{"formula": "m-HfO2 (-101) slab in vacuum (P21/c, 8 cation layers)", "case": "with 1 NH3 taken up on each face per 35 Å² cell", "xc": "r2SCAN+rVV10", "remark": "not checked against measurements", "surface energy (mean of both faces, relative to the crystal and free NH3 at 0 K) [J/m2]": 1.21, "energy relative to the bulk monoclinic (P21/c) phase and free NH3 at 0 K [meV per cation]": 326.9, "energy change from the bare film (per NH3 taken up, negative if favorable) [eV]": -1.391}
{"formula": "freestanding ZrO2 membrane with (011) faces and 8 cation layers, derived from the polar oIII polymorph (Pca2_1)", "case": "polar axis c, with 1 × (O replaced by N on the positive face and H⁺ added on the negative face) per 38 Å² cell", "xc": "one-shot HSE06 on r2SCAN+rVV10 orbitals and geometries", "remark": "not checked against measurements", "surface energy (mean of both faces, relative to the crystal and free NH3 and H2O at 0 K) [J/m2]": 1.68, "energy relative to the bulk monoclinic (P21/c) phase and free NH3 and H2O at 0 K [meV per cation]": 557.3, "energy of the crystal that it was cut from relative to the bulk monoclinic (P21/c) phase [meV per cation]": 62.4}
{"formula": "m-Hf0.5Zr0.5O2 (001) slab in vacuum (P21/c, 6 cation layers)", "case": "Hf and Zr in alternate planes, with 1 × (O replaced by NH) on each face per 27 Å² cell", "xc": "HSE06 on r2SCAN+rVV10 geometries", "remark": "not checked against measurements", "surface energy (mean of both faces, relative to the crystal and free NH3 and H2O at 0 K) [J/m2]": 2.17, "energy relative to the bulk monoclinic (P21/c) phase and free NH3 and H2O at 0 K [meV per cation]": 601.7, "energy of the crystal that it was cut from relative to the bulk monoclinic (P21/c) phase [meV per cation]": 0.1, "energy change from the bare film (per O replaced by NH, taking up NH3 and giving off H2O, negative if favorable) [eV]": 1.051}